DFT results

When an O vacancy with 2 N in place of 2 O beside it near the interface of amorphous Al2O3 on amorphous InGa3Zn2O8 (0.7 Å into the amorphous Al2O3 from interface 1) is calculated with TASK (remark: one site in one model; one charge is only metastable; the glass itself may hold the carrier; the defect moves or rebonds away from this site; an unsure charge correction; a broken-symmetry spin state; the same calculation in HSE06 missed its lab check), the ε(+6/+5) − E_VBM, a-InGa₃Zn₂O₈ is -0.61 eV.
We ran TASK on substitutional In on an Hf site near the amorphous HfO₂/amorphous InGa₃Zn₂O₈ interface (0.4 Å from interface 1 in a-HfO₂, coordinated by 6 O) (remark: one site in one model; a metastable level in HSE06; involves a charge at which the stack's own anions bond to each other; not converged with the cell's size; the same calculation in HSE06 missed its lab check) and found that its ε(+1/0) − E_VBM, a-InGa₃Zn₂O₈ is 1.12 eV.